crystal & space group & case & functional & result \\
\hline
ordered In$_{0.5}$Al$_{0.5}$P$_{0.5}$Sb$_{0.5}$ & P3m1, #156 & - & DFT-PBE & DOS near E$_F$ (about ±0.4 eV) 0.122 states/eV per atom \\
zircon-type lutetium orthophosphate & - & (110) face, 7.2 Å film & DFT-r2SCAN & electron affinity (EA) 2.61 eV \\
BeGeAs2 & R3m & (11-20) surface, 7.6 Å film & DFT-PBEsol & electron affinity (EA) 4.78 eV \\
CsPbI$_2$Cl & P4/mmm, #123 & - & PET-OMAD-S (machine-learned potential) & VRH shear modulus G 6.60 GPa; isotropic Young's modulus in the Voigt–Reuss–Hill (VRH) scheme 17.68 GPa; frequency of the highest optical mode at Γ in the computed cell 122.2 cm^-1; polycrystalline Poisson's ratio ν (Hill average) 0.339; speed of sound (longitudinal, polycrystalline) 2.389 km s⁻¹; S-wave velocity of the polycrystalline material 1.179 km s⁻¹ \\